Simulation summary

[r²SCAN] CoSn2Tb [P-1]: Drude plasma energy ħΩ_p = 1.83 eV, Fermi-surface rms average of v_F = 3.17 ×10⁵ m/s, product of electrical resistivity ρ and carrier mean free path λ = 50.1 ×10⁻¹⁶ Ω m², lowest Drude plasma frequency = 1.33 eV, maximum plasma frequency = 2.17 eV, best-axis ρλ = 37.1 ×10⁻¹⁶ Ω m²